Simulation summary

[DFT-r2SCAN] gadolinium cobalt silicide GdCo2Si2 [I4/mmm], Co(Si)^{×} defect, supercell of 40 atoms: average DOS within approximately ±0.4 eV of the Fermi level = 0.521 states/eV per atom, spin polarization near the Fermi level = -5.17 %, total magnetic moment per cell = 2.03 μB, largest atomic spin magnetic moment = 7.160 μB
[SOGGA] palladium silver tin antimonide Pd5Ag7Sn3Sb [Pm], Zn(Ag) defect (site 6 of 7), on 1 of 14 sublattice sites: average DOS within approximately ±0.4 eV of the Fermi level = 0.384 states/eV per atom
[DFT-PBEsol] rutile VO2 [P42/mnm], Ga substituting for V, 1 in 8: average DOS within approximately ±0.4 eV of the Fermi level = 0.504 states/eV per atom, spin polarization near the Fermi level = 67.07 %, total magnetic moment per cell = 5.976 μB, largest atomic spin magnetic moment = 0.889 μB
[r²SCAN+SOC] lanthanum zinc silicide LaZn3Si [I4mm], La(Zn)^{×} defect (4-fold site), supercell of 25 atoms: average DOS within approximately ±0.4 eV of the Fermi level = 0.318 states/eV per atom
[DFT (LDA)] BaSrCoWO6 [F-43m], neutral O interstitial, 40-atom cell (remark: not the ground state): average DOS within approximately ±0.4 eV of the Fermi level = 0.340 states/eV per atom, spin polarization near the Fermi level = -89.89 %, total magnetic moment per cell = 12 μB, largest atomic spin magnetic moment = 2.550 μB
[DFT-r2SCAN] Ti4Ga5Sn [P4/m], Ge substituting for Ga (next to 5 Ga, 1 Sn and 6 Ti), 1 in 15: average DOS within approximately ±0.4 eV of the Fermi level = 0.484 states/eV per atom
[SG4] Y4Au3Zn [Pmm2]: average DOS within approximately ±0.4 eV of the Fermi level = 0.861 states/eV per atom
[HISS] intermetallic HfZr5In6 [Immm], Ta(Zr) defect (site 3 of 3), on 1 of 15 sublattice sites: average DOS within approximately ±0.4 eV of the Fermi level = 0.439 states/eV per atom
[DFT-r2SCAN] yttrium iron zinc carbide Y2FeZnC [P4/mmm], Y(Zn)^{×} defect, supercell of 30 atoms: average DOS within approximately ±0.4 eV of the Fermi level = 0.542 states/eV per atom, spin polarization near the Fermi level = -15.85 %, largest atomic spin magnetic moment = 1.444 μB
[optB88-vdW] calcium rhodium arsenide Ca2Rh3As [R-3m], v(Rh)^{×} defect, supercell of 24 atoms: average DOS within approximately ±0.4 eV of the Fermi level = 0.524 states/eV per atom
[DFT-PBEsol] intermetallic W2Pd [P4/nmm]: average DOS within approximately ±0.4 eV of the Fermi level = 0.805 states/eV per atom, Hill-averaged shear modulus G_H = 88.67 GPa, polycrystalline Young's modulus (Hill) = 241.4 GPa, C11 = 362.5 GPa, C12 = 291.4 GPa, C13 = 222.8 GPa
[DFT-HSE06] lanthanum platinum arsenide La2PtAs2 [P63/mmc]: average DOS within approximately ±0.4 eV of the Fermi level = 0.138 states/eV per atom
[rMS-RPBEl] lanthanum yttrium gold silicide LaYAuSi3 [Fmmm], Cd(Au) defect, on 1 of 4 sublattice sites: average DOS within approximately ±0.4 eV of the Fermi level = 0.334 states/eV per atom
[r²SCAN+SOC] SrRh6SbAs3 [P-6m2], Sb(Rh)^{×} defect (11-fold site), supercell of 33 atoms: average DOS within approximately ±0.4 eV of the Fermi level = 0.493 states/eV per atom
[r²SCAN-L] TaNb2SiC4 [P3m1], N substituting for C (next to 3 Nb and 1 Si), 1 in 16: average DOS within approximately ±0.4 eV of the Fermi level = 0.429 states/eV per atom
[r²SCAN+SOC] La4PoTe3 [Pm-3m], Sn(Po) defect, on 1 of 4 sublattice sites: average DOS within approximately ±0.4 eV of the Fermi level = 0.670 states/eV per atom
[SCAN] MgLaPt [P4/nmm], Ir substituting for Pt, 1 in 8: average DOS within approximately ±0.4 eV of the Fermi level = 0.626 states/eV per atom
[WC] ordered BaIn2.5Ga1.5 [P-4m2]: average DOS within approximately ±0.4 eV of the Fermi level = 0.309 states/eV per atom
[DFT-r2SCAN] Si4C [C2/m]: average DOS within approximately ±0.4 eV of the Fermi level = 0.114 states/eV per atom
[DFT-PBEsol] uranium vanadium carbide UVC2 [Pnma], Va(U)^{×} defect, supercell of 32 atoms (remark: doubtful: the average over energy may be far from the value at the Fermi level itself, and can even change the other way): average DOS within approximately ±0.4 eV of the Fermi level = 0.874 states/eV per atom
[DFT-r2SCAN] intermetallic Ti2WRu [P4/mmm]: average DOS within approximately ±0.4 eV of the Fermi level = 0.810 states/eV per atom
[OFR2] hafnium tungsten ruthenium carbide HfWRuC [P-6m2], Cr(W) defect, on 1 of 8 sublattice sites: average DOS within approximately ±0.4 eV of the Fermi level = 0.579 states/eV per atom
[DFT-HSE06] molybdenum nitride Mo4N3 [Imm2], O(N) defect (site 2 of 2), doped with 11.1% oxygen: average DOS within approximately ±0.4 eV of the Fermi level = 0.295 states/eV per atom
[r²SCAN+D3(BJ)] 2H-NbSe2: average DOS within approximately ±0.4 eV of the Fermi level = 0.705 states/eV per atom
[TPSS] L12 TaRh3 [Pm-3m]: average DOS within approximately ±0.4 eV of the Fermi level = 0.606 states/eV per atom
[DFT-r2SCAN] ordered PtGe0.5Sn0.5 [Pmmn], v(Pt)^{×} defect, supercell of 32 atoms: average DOS within approximately ±0.4 eV of the Fermi level = 0.369 states/eV per atom
[DFT-PBEsol] indium selenide In3Se2 [Fdd2]: average DOS within approximately ±0.4 eV of the Fermi level = 0.249 states/eV per atom
[DFT-r2SCAN] intermetallic V2Ir9Zn [P4/mmm], Ti(V) defect, on 1 of 8 sublattice sites: average DOS within approximately ±0.4 eV of the Fermi level = 0.752 states/eV per atom
[DFT-PBEsol] Ta2NbNi3Al6 [Cm]: average DOS within approximately ±0.4 eV of the Fermi level = 0.644 states/eV per atom
[rVV10] W3ReS4Se4 [Pmm2], P(Se) defect (site 2 of 2), on 1 of 8 sublattice sites: average DOS within approximately ±0.4 eV of the Fermi level = 0.360 states/eV per atom, total magnetic moment per cell = 0.000 μB, largest atomic spin magnetic moment = 0.000 μB
[DFT (LDA)] intermetallic Y3Ir2Pd [Cmmm], Co(Ir) defect, doped with 25% cobalt: average DOS within approximately ±0.4 eV of the Fermi level = 0.569 states/eV per atom, spin polarization near the Fermi level = -5.74 %, total magnetic moment per cell = 0.305 μB, largest atomic spin magnetic moment = 0.423 μB
[DFT-r2SCAN] intermetallic Ti2NbMoFe2 [C2/m]: average DOS within approximately ±0.4 eV of the Fermi level = 0.914 states/eV per atom